Simulation summary

Crystal; Symmetry; Theory; Result
AuGa₂PdSr; I4̄m2, #119; r²SCAN; "principal component of the electric field gradient at the gold site 9.81 ×10²¹ V/m²; (V_xx − V_yy)/V_zz at the Au site 0.00; absolute value of eQV_zz/h at the gold nucleus 130 MHz; highest pure quadrupole resonance frequency of gold 64.9 MHz"
HgO₈ThV₂; I4̄m2, #119; r²SCAN; "principal component of the electric field gradient at the mercury site 10.2 ×10²¹ V/m²; (V_xx − V_yy)/V_zz at the Hg site 0.00; absolute value of eQV_zz/h at the mercury nucleus 95.0 MHz; highest pure quadrupole resonance frequency of mercury 47.5 MHz"
BaPtGa3; Cmcm; r²SCAN; "principal component of the electric field gradient at the platinum site 13.7 ×10²¹ V/m²; (V_xx − V_yy)/V_zz at the Pt site 0.02"
Au₂La₇Pt₂; Imm2, #44; r²SCAN; "principal component of the electric field gradient at the gold site -20.9 ×10²¹ V/m²; (V_xx − V_yy)/V_zz at the Au site 0.35; absolute value of eQV_zz/h at the gold nucleus 277 MHz; highest pure quadrupole resonance frequency of gold 141 MHz"
BrI₂Ir; C2/m, #12; r2SCAN+rVV10; "principal component of the electric field gradient at the iridium site 4.34 ×10²¹ V/m²; (V_xx − V_yy)/V_zz at the Ir site 0.57; absolute value of eQV_zz/h at the iridium nucleus 85.6 MHz; highest pure quadrupole resonance frequency of iridium 45.0 MHz"
BaGaPdPt; R3m, #160; r²SCAN; "principal component of the electric field gradient at the platinum site 22.2 ×10²¹ V/m²; (V_xx − V_yy)/V_zz at the Pt site 0.00"
InIr₄MgSc₂; P4/mmm, #123; r²SCAN; "principal component of the electric field gradient at the iridium site 1.77 ×10²¹ V/m²; (V_xx − V_yy)/V_zz at the Ir site 0.35; absolute value of eQV_zz/h at the iridium nucleus 34.9 MHz; highest pure quadrupole resonance frequency of iridium 17.8 MHz"
Ge₂IrNiSr; I4̄m2, #119; r²SCAN; "principal component of the electric field gradient at the iridium site -7.23 ×10²¹ V/m²; (V_xx − V_yy)/V_zz at the Ir site 0.00; absolute value of eQV_zz/h at the iridium nucleus 143 MHz; highest pure quadrupole resonance frequency of iridium 71.4 MHz"